{"compound": "Ca4Sb2Se", "space_group": "P-6m2", "system": "Sn at the Sb position, 12.5% Sn", "method": "DFT (PBEsol)", "net μ_spin per cell [μ_B]": 0.999, "maximum site-projected spin moment [μ_B]": 0.055}